Computed values

crystal, symmetry, theory, remark, result, experiment
I41/amd Mo2N(001) on I-42d SiO2(001), -, r²SCAN+rVV10 with HSE06 band edges, this method failed a lab check: a barrier's change between two metals on one substrate, n-type SBH 3.01 eV; p-type SBH 4.81 eV, -
R-3c AlF3(01-12)/P2/c InTaO4(010), -, r²SCAN+rVV10 with HSE06 band edges, -, valence band step from the substrate to the film -2.81 eV; conduction band step from the substrate to the film 2.57 eV, -
Nb3AlC2, "P63/mmc, #194", r²SCAN+rVV10, -, r2SCAN+rVV10 work of adhesion W_ad with Ru(0001) 5.69 J m⁻²; wetting ratio with the ruthenium (0001) surface calculated using r2SCAN with the rVV10 van der Waals correction 0.883, -
Pnma LaRhO3(100) on Pnma LaGaO3(100), -, r²SCAN+rVV10, -, work of separation (WoS) 3.34 J m⁻²; closest atomic contact across the interface 2.00 Å; interfacial dipole energy -0.478 eV, -
Fd-3m LaRh2(110) on Cmc21 HfGeTe4(010), -, r²SCAN+rVV10, this method failed a lab check: work of separation, work of separation (WoS) 1.66 J m⁻², -
P4mm BaTiO3(100) on Fm-3m MgS(100), -, r²SCAN+rVV10 with HSE06 band edges, -, valence band step from the substrate to the film -1.59 eV; conduction band step from the substrate to the film -2.14 eV, -
R-3c Al2O3(01-12) on F-43m CdTe(110), -, r²SCAN+rVV10, -, work of separation (WoS) 0.551 J m⁻²; closest atomic contact across the interface 2.35 Å; interfacial dipole energy -0.342 eV, -
"P6/mmm ZrB2(10-11) on Pmmn Cu3Al(100), lattice match 3", -, r²SCAN+rVV10, -, work of separation (WoS) 3.27 J m⁻²; closest atomic contact across the interface 2.21 Å; work function of the film minus that of the substrate -0.782 eV, -
"Fm-3m TiN(100) on I41/amd BaCu2O2(101), lattice match 2", -, r²SCAN+rVV10, -, closest atomic contact across the interface 1.81 Å; interfacial dipole energy 1.62 eV, -
Fm-3m Ag(111) on R-3m Sb2Te3(0001), -, r²SCAN+rVV10, this method failed a lab check: work of separation, work of separation (WoS) 0.810 J m⁻², -
P63/mmc Mg(0001) on P-3m1 HfSe2(0001), -, r²SCAN+rVV10, this method failed a lab check: work of separation, work of separation (WoS) 0.528 J m⁻², -
vertical BiOI/ZrSe2 heterostructure of monolayers, -, r²SCAN+rVV10 with HSE06 band edges, -, conduction band step from the bottom layer to the top layer 0.0954 eV, -
P21/m ZrSe3(001) on Ia-3 Gd2O3(110), -, r²SCAN+rVV10, -, work of separation (WoS) 0.474 J m⁻²; closest atomic contact across the interface 3.06 Å; interfacial dipole energy 0.364 eV, -
"(Pa,Ta)O_x-inserted amorphous SiO2/HfO2 (inserted cations: 75% Pa, 25% Ta)", -, r²SCAN, a learned potential made the glass, V_th shift -0.242 V; change in thickness on adding the layer 3.32 Å; energy difference ΔE per cation relative to the parent oxide crystal 0.231 eV, -
P212121 ZnO2H2(001) on F-43m CdTe(110), -, r²SCAN+rVV10 with HSE06 band edges, -, valence band step from the substrate to the film -2.38 eV; conduction band step from the substrate to the film 1.26 eV, -
P-3m1 Co2AlSi2(0001) on Fm-3m Na2S(111), -, r²SCAN+rVV10, -, closest atomic contact across the interface 2.83 Å; interfacial dipole energy 1.50 eV, -
P6/mmm YCu5(10-10) on I4/mmm Sr4P2O(101), -, r²SCAN+rVV10, -, closest atomic contact across the interface 2.30 Å; interfacial dipole energy 2.53 eV, -
P63/mmc MgMoN2(0001)/P63/mmc WSe2(0001), -, r²SCAN+rVV10 with HSE06 band edges, -, valence band step from the substrate to the film 1.17 eV; conduction band step from the substrate to the film 1.03 eV, -
Cmcm Fe3Al2Si4(010) on Fm-3m Pb(110), -, r²SCAN+rVV10, -, work of separation (WoS) 1.98 J m⁻²; closest atomic contact across the interface 2.84 Å; work function of the film minus that of the substrate 0.357 eV, -
F-43m AgI(110)/I-42d CuAlSe2(110), -, r²SCAN+rVV10 with HSE06 band edges, -, valence band step from the substrate to the film -0.493 eV; conduction band step from the substrate to the film -0.527 eV, -
Fm-3m SnTe(100) on P-3m1 SnS2(0001), -, r²SCAN+rVV10, -, work of separation (WoS) 0.394 J m⁻²; closest atomic contact across the interface 3.28 Å; interfacial dipole energy -1.10 eV, -
P-4m2 AlInAs2(001) [zincblende (100)]/P63/mmc CuScO2(11-20), -, r²SCAN+rVV10 with HSE06 band edges, -, valence band step from the substrate to the film 1.56 eV; conduction band step from the substrate to the film -0.693 eV, -
Ti8ON7, Fm-3m, r²SCAN, -, mass per unit volume 5.41 g/cm3; energy above the convex hull of competing phases 2 meV per atom; cohesive energy per atom 6.66 eV per atom; electronic DOS g(E_F) 0.39 per eV per atom, -
"Fm-3m ThO2(111) on P63/mmc MoTe2(0001), lattice match 2", -, r²SCAN+rVV10, -, work of separation (WoS) 0.392 J m⁻²; closest atomic contact across the interface 3.14 Å; interfacial dipole energy -0.0923 eV, -
vertical WSeTe/MoSSe heterostructure of monolayers, -, r²SCAN+rVV10 with HSE06 band edges, this method failed a lab check: barrier for holes, valence band step from the top layer to the bottom layer -0.866 eV, -
Li deposited on ZnS(001), -, r²SCAN with HSE06 band edges, this method failed a lab check: a barrier's change between two contacts on one III–V crystal; this method failed a lab check: a barrier's change between two nitrides or other such compounds on Si or Ge, n-type SBH 0.682 eV; p-type SBH 2.68 eV, -
"P41212 SiO2(101)/P63mc CdSe(10-10), lattice match 2", -, r²SCAN+rVV10 with HSE06 band edges, -, valence band step from the substrate to the film -3.14 eV; conduction band step from the substrate to the film 2.95 eV, -
thallium indium disulfide, "R-3m, #166", r²SCAN, -, calculated band gap E_g 0.97 eV, TlInS2 (C2/c): band gap = 2.2 eV (indirect)
MoSeTe on Bi2Te2S, -, HSE06 with r²SCAN's spin-orbit shift, "unreliable, as it has next to no gap", calculated energy gap of the top layer 1.59 eV, -
Fm-3m Al(100) on Fm-3m TaN(100), -, r²SCAN+rVV10, -, work of separation (WoS) 1.86 J m⁻²; closest atomic contact across the interface 2.80 Å; work function of the film minus that of the substrate 1.22 eV, -
monolayer GaTe supported on Ag(111), -, r²SCAN+rVV10 with HSE06 band edges, "this method failed a lab check: a barrier's change between two contacts, against spectra", n-type SBH 0.449 eV; p-type SBH 1.67 eV, -
"I4/m Nb5Se4(100) on Cmcm Al2TiO5(010), fit 3", -, r²SCAN+rVV10, -, closest atomic contact across the interface 2.24 Å; interfacial dipole energy -0.647 eV, -